{"formula": "OsLiO3", "sg": "R-3", "xc": "r2SCAN", "largest local moment [Bohr magnetons]": 1.23, "saturation magnetic polarisation J_s [T]": 0.00, "energy gain of the FM state over the most stable alternative spin configuration [meV per magnetic atom]": -168}
{"formula": "HfCuY2O6", "sg": "P4/mmm", "xc": "r2SCAN", "remark": "the magnetic order is undecided", "largest local moment [Bohr magnetons]": 0.31, "saturation magnetic polarisation J_s [T]": 0.08, "unsigned degree of spin polarisation at E_F [%]": 87, "energy gain of the FM state over the most stable alternative spin configuration [meV per magnetic atom]": 4}
{"formula": "NbSrO2", "sg": "R-3", "xc": "r2SCAN", "largest local moment [Bohr magnetons]": 0.10, "saturation magnetic polarisation J_s [T]": 0.06, "unsigned degree of spin polarisation at E_F [%]": 94, "energy gain of the FM state over the most stable alternative spin configuration [meV per magnetic atom]": 14}
{"formula": "NiZn3Te5", "sg": "P21", "xc": "r2SCAN+rVV10", "remark": "the magnetic order is undecided", "largest local moment [Bohr magnetons]": 0.19, "saturation magnetic polarisation J_s [T]": 0.00, "unsigned degree of spin polarisation at E_F [%]": 0.00, "energy gain of the FM state over the most stable alternative spin configuration [meV per magnetic atom]": 0.0}
{"formula": "CuMgOF2", "sg": "P2/m", "xc": "r2SCAN", "largest local moment [Bohr magnetons]": 0.60, "saturation magnetic polarisation J_s [T]": 0.00, "energy gain of the FM state over the most stable alternative spin configuration [meV per magnetic atom]": -54}
{"formula": "CoSrN", "sg": "I4/mmm", "xc": "r2SCAN", "largest local moment [Bohr magnetons]": 1.57, "saturation magnetic polarisation J_s [T]": 0.00, "energy gain of the FM state over the most stable alternative spin configuration [meV per magnetic atom]": -57}
{"formula": "NbVS4", "sg": "Pmma", "xc": "HSE06+D3", "remark": "the magnetic order is undecided", "largest local moment [Bohr magnetons]": 1.13, "saturation magnetic polarisation J_s [T]": 0.00}
{"formula": "VIn2AsSe6", "sg": "Imma", "xc": "r2SCAN+rVV10", "remark": "the magnetic order is undecided", "largest local moment [Bohr magnetons]": 2.02, "saturation magnetic polarisation J_s [T]": 0.09, "unsigned degree of spin polarisation at E_F [%]": 100, "energy gain of the FM state over the most stable alternative spin configuration [meV per magnetic atom]": 1}